Calculated properties

r2SCAN+rVV10 run on PbC2O4·2H2O (space group Pnma, #62), (100) facet, top layer 2 O, then 2 H finished: perpendicular relaxation of the outermost oxygen atoms away from the slab's central plane = -0.40 angstrom
r²SCAN run on B4Co2Mo (space group Immm, #71), (112) facet, top layer B, then CoB finished: perpendicular relaxation of the outermost boron atoms away from the slab's central plane = -0.12 angstrom
r²SCAN run on Ru4SbZr3 (space group R-3m, #166), (01-12) facet, top layer half a layer of Zr, then 2 Ru finished: perpendicular relaxation of the outermost zirconium atoms away from the slab's central plane = -0.21 angstrom
r²SCAN run on CaF6Zn2 (space group P-31m, #162), (10-11) facet, top layer F, then F and Zn finished: perpendicular relaxation of the outermost fluorine atoms away from the slab's central plane = -0.06 angstrom
r²SCAN run on NbBO4 (space group I41/amd), (110) surface, ending in 2 O over NbB finished: perpendicular relaxation of the outermost oxygen atoms away from the slab's central plane = 0.10 angstrom
r²SCAN run on MgAlSi (space group Pnma), (101) surface, ending in MgSi over Mg finished: perpendicular relaxation of the outermost silicon atoms away from the slab's central plane = -0.02 angstrom, perpendicular relaxation of the outermost magnesium atoms away from the slab's central plane = -0.07 angstrom
r²SCAN run on LaRh (space group Cmcm, #63), (010) facet, top layer La, then Rh finished: perpendicular relaxation of the outermost lanthanum atoms away from the slab's central plane = 0.00 angstrom
r²SCAN run on CoGe2 (space group Cmce, #64), (201) facet, top layer Ge, then Co2Ge2 finished: perpendicular relaxation of the outermost germanium atoms away from the slab's central plane = -0.07 angstrom
r²SCAN run on ClNa, (210) facet, top layer ClNa, then ClNa finished: perpendicular relaxation of the outermost sodium atoms away from the slab's central plane = -0.12 angstrom, perpendicular relaxation of the outermost chlorine atoms away from the slab's central plane = 0.03 angstrom
r²SCAN run on As2La4O3S6 (space group Iba2, #45), (110) facet, top layer S, then As, S and La finished: perpendicular relaxation of the outermost sulfur atoms away from the slab's central plane = 0.05 angstrom
r²SCAN run on B4Os4Pr (space group P42/n, #86), (110) facet, top layer half a layer of Pr, then B finished: perpendicular relaxation of the outermost praseodymium atoms away from the slab's central plane = -0.23 angstrom
r2SCAN+U run on Na4FeO4 (space group P-1), (001) surface, ending in Na over O finished: perpendicular relaxation of the outermost sodium atoms away from the slab's central plane = -0.42 angstrom
r²SCAN run on LiBrO4·H2O (space group C2/c), (10-1) surface, ending in O over BrO2H finished: perpendicular relaxation of the outermost oxygen atoms away from the slab's central plane = -0.14 angstrom
r²SCAN run on LaSi2SrZn2 (space group P-3m1, #164), (10-10) facet, top layer ZnSi, then SrLa finished: perpendicular relaxation of the outermost zinc atoms away from the slab's central plane = 0.20 angstrom, perpendicular relaxation of the outermost silicon atoms away from the slab's central plane = -0.15 angstrom
r²SCAN run on BiLa6O12 (space group R-3, #148), (21-31) facet, top layer O, then O and 2 O finished: perpendicular relaxation of the outermost oxygen atoms away from the slab's central plane = -0.32 angstrom
r²SCAN run on BiLa4Pt2 (space group Cmcm, #63), (010) facet, top layer half a layer of La, then La finished: perpendicular relaxation of the outermost lanthanum atoms away from the slab's central plane = -0.43 angstrom
r2SCAN+rVV10 run on Ag2SnTe3 (space group Cmc21, #36), (100) facet, top layer AgTe, then SnTe finished: perpendicular relaxation of the outermost silver atoms away from the slab's central plane = -0.65 angstrom, perpendicular relaxation of the outermost tellurium atoms away from the slab's central plane = 0.09 angstrom
r2SCAN+U run on OV (space group Pmmn, #59), (010) facet, top layer OV, then OV finished: perpendicular relaxation of the outermost vanadium atoms away from the slab's central plane = -0.04 angstrom, perpendicular relaxation of the outermost oxygen atoms away from the slab's central plane = -0.01 angstrom
r²SCAN run on Ag2N4O8Pd (space group P21/c, #14), (001) facet, top layer O (out of AgN2O), then O, AgN2 (out of AgN2O) and 3 O finished: perpendicular relaxation of the outermost oxygen atoms away from the slab's central plane = -0.01 angstrom
r2SCAN+rVV10 run on monoclinic As2Se3 (space group P21/c, #14), (021) facet, top layer half a layer of Se, then 2 As (out of As3Se2), Se (out of AsSe), AsSe (out of As2Se), Se, Se, As, half a layer of Se and 2 Se finished: perpendicular relaxation of the outermost selenium atoms away from the slab's central plane = -0.13 angstrom
r²SCAN run on La2MgS5Zn (space group Cmc21, #36), (010) facet, top layer S, then Mg finished: perpendicular relaxation of the outermost sulfur atoms away from the slab's central plane = 0.10 angstrom
r2SCAN+U run on Fe2O9Sr3W (space group C2/m, #12), (001) facet, top layer half a layer of Fe2O2, then O finished: perpendicular relaxation of the outermost iron atoms away from the slab's central plane = -0.20 angstrom, perpendicular relaxation of the outermost oxygen atoms away from the slab's central plane = 0.09 angstrom
r²SCAN run on Al2EuGe2 (space group P-3m1, #164), (0001) facet, top layer Al, then Ge finished: perpendicular relaxation of the outermost aluminum atoms away from the slab's central plane = -0.18 angstrom
r²SCAN run on Au2Ga2Sn (space group P63/mmc, #194), (0001) facet, top layer Ga, then Au finished: perpendicular relaxation of the outermost gallium atoms away from the slab's central plane = -0.17 angstrom